DFT results

We ran rev-vdW-DF2 on the Al(CH3)F* fragmentation step giving AlF* + CH3* on a RhAl(110) slab with an Al/Rh mixed termination and found that its Al–C distance in the transition state, breaking bond is 2.64 Å, its imaginary frequency of the transition state (magnitude, rigid slab) is 155 cm-1, its q_ads(TS), net Bader charge is 0.33 e and its ZPE correction to the forward barrier is -0.03 eV. When *Al(CH3)3 decomposition to *Al(CH3)2 + *CH3 over the Al-terminated (001) facet of θ-phase CuAl2 with acetylacetonate (acac) preadsorbed at 2.2 nm⁻² (1.83 nm² cell, acac: acetylacetonate) is calculated with rev-vdW-DF2 (remark: the layer has a lower arrangement that the search missed; the layer rearranges into a higher form than its reference, and a lower one may exist; the barrier may be too low, as DFT didn't follow the whole path; getting through the layer probably has a higher barrier), the Al–C distance in the transition state, breaking bond is 2.79 Å, the imaginary frequency of the transition state (magnitude, rigid slab) is 78 cm-1 and the ZPE correction to the forward barrier is 0.02 eV.